Computed values

rhombohedral CdInAlO₄ (R3m), +0.8% equibiaxial strain in (112̄0) | revPBE+D3 (remark: doubtful) | hole mass (harmonic mean over directions): 2.825 m_e
monoclinic Hf₃MoSi₄ (Pm) | DFT (PBE) | density: 9.392 g/cm³ | mean distance to the nearest neighbour: 2.562 Å | lattice constant a: 5.138 Å | lattice constant b: 3.850 Å | lattice constant c: 6.648 Å | β of the conventional cell: 91.21 °